Formula & Symmetry & Method & Lattice thermal conductivity in its best direction at 300 K by the Boltzmann equation in r2SCAN [W/(m K)] \\
\hline
Al2SiSe & I-42d & DFT (r2SCAN) & 18.49 \\